Calculated properties

W (110), bare, H2 adsorbed, 1.13 nm² cell, gas at 10 Pa
functional: transition-state theory on rev-vdW-DF2//r²SCAN+rVV10
remark: this method missed its lab check on desorption; the adsorbed molecule has a nearly broken bond
log10 of the fractional coverage of physisorbed or chemisorbed intact molecules in equilibrium with the gas at 250 °C, not counting reactions: -5.9

amorphous SiO2 with 4.1 OH per nm², tricarbonyl(2,3-dimethylbutadiene)ruthenium adsorbed on a full inhibitor layer of bis(dimethylamino)dimethylsilane (bound by SiMe2(NMe2)2 + H* → SiC4H12N* + C2H7N; 2.1 per nm²), 1.45 nm² cell, gas at 10 Pa
functional: transition-state theory on r²SCAN+rVV10
remark: not checked against measurements; one patch of a glass that a learned potential made; the slab has a lower form; with estimated vibrations
log10 of the fractional coverage of physisorbed or chemisorbed intact molecules in equilibrium with the gas at 250 °C, not counting reactions: -8.3

bare TiN(100), bis(ethylcyclopentadienyl)ruthenium adsorbed on a full inhibitor layer of N,N-dimethylaniline (bound by PhNMe2 → C8H10N* + ½ H2; 2.2 per nm²), less one molecule per cell,, 1.78 nm² cell, gas at 10 Pa
functional: transition-state theory on rev-vdW-DF2//r²SCAN+rVV10
remark: not checked against measurements; its electronic state is in doubt; with estimated vibrations
log10 of the fractional coverage of physisorbed or chemisorbed intact molecules in equilibrium with the gas at 250 °C, not counting reactions: -3.6

amorphous Si₃N₄ with surface densities of 4.3 NH₂ and 4.3 NH per nm², tricarbonyl(1,3-cyclohexadiene)ruthenium adsorbed on a full inhibitor layer of acetylacetone (enol) (bound by Hacac + NH2* → C5H7O2* + NH3; 3.4 per nm²), less one molecule per cell,, 1.16 nm² cell, gas at 10 Pa
functional: transition-state theory on optB88-vdW//r²SCAN+rVV10
remark: not checked against measurements; one patch of a glass that a learned potential made; the slab has a lower form; with estimated vibrations
log10 of the fractional coverage of physisorbed or chemisorbed intact molecules in equilibrium with the gas at 250 °C, not counting reactions: -5.5

Cu (111), bare, bis(ethylcyclopentadienyl)ruthenium adsorbed on a full inhibitor layer of hexanethiol (bound by HexSH → C6H13S* + ½ H2; 6.1 per nm²), less one molecule per cell,, 1.48 nm² cell, gas at 10 Pa
functional: transition-state theory on optB88-vdW//r²SCAN+rVV10
remark: not checked against measurements; with estimated vibrations
log10 of the fractional coverage of physisorbed or chemisorbed intact molecules in equilibrium with the gas at 250 °C, not counting reactions: -7.0

amorphous Al2O3 with 7.2 OH per nm², carrying the product of O-H* + RuO4 → O-RuO3(OH)*, H2 adsorbed, 1.11 nm² cell, gas at 10 Pa
functional: transition-state theory on optB88-vdW//r²SCAN+rVV10
remark: not checked against measurements; one patch of a glass that a learned potential made; the slab has a lower form
log10 of the fractional coverage of physisorbed or chemisorbed intact molecules in equilibrium with the gas at 250 °C, not counting reactions: -7.4